First-principles data

Formula; Symmetry; Case; Functional; Remark; Result
HgCu2SiSSe3; Cm; -; LC-ωPBE; -; "optical reflectivity at a wavelength of 589 nm 15.01 %; index of refraction at 589 nm 2.265; extinction coefficient k at 589 nm 0.000; index of refraction at 193 nm 2.935; extinction coefficient k at 193 nm 0.404"
AlCuCr; I4mm; -; MACE-MPA-0 (machine-learned potential); "not the ground state; doubtful: it relaxed to a cell whose proportions differ from the given one's by over 8%"; B0 101 GPa
PtYb; Pm-3m; -; DFT-HSE06; doubtful; computed E_gap 0.27 eV
AgC4N3; Ima2; -; r2SCAN+D3(BJ); -; cell volume per atom 14.9 Å3/atom
GaInBa2O5; Cm; +1% biaxial strain parallel to (001), zero out-of-plane strain; DFT-HSE06; -; computed min. direct gap 3.610 eV
LaClAt2; R3m; -; HSE06+D3; -; "density 6.168 g/cm3; nearest-neighbor distance averaged over all atoms 3.183 angstrom; length of lattice vector a 4.866 angstrom; c 23.41 angstrom; average distance from the Cl site to its 3 nearest neighbors 2.810 angstrom"
BiIn2LaSe4; P2/m; under biaxial strain of +1.2% in the (010) plane; DFT-PBEsol; -; "optical reflectivity at a wavelength of 589 nm 48.24 %; index of refraction at 589 nm 4.265; extinction coefficient k at 589 nm 2.290; index of refraction at 193 nm 0.872; extinction coefficient k at 193 nm 1.851"
C2H4As4; Cc; -; TM; doubtful: it includes the strain energy of another functional's geometry; formation energy from the elements 0.08 eV atom⁻¹